Calculated properties

Ba$_{3}$TiSn$_{2}$O$_{9}$ in No. 164 by PBEsol → electron effective mass 0.35 m₀
Na$_{3}$TaSe$_{4}$ in No. 121, pressurized to 1.5 GPa by sX-LDA → calculated E$_{g}$ 2.64 eV
ordered SnS$_{0.5}$Te$_{0.5}$ in No. 31, with the lattice vectors of Ge$_{2}$STe by r²SCAN+rVV10 (remark: without LO-TO splitting) → highest Γ-point phonon frequency 263 1/cm
RbHgScF6 in P312, +1.2% uniaxial strain along [11-20] by PBEsol → lowest q = 0 optical phonon frequency ν$_{opt}$ (minus sign if imaginary) 48.60 1/cm, mean electronic dielectric constant ε$_{∞}$ 2.263, long-wavelength index of refraction (isotropic average) 1.504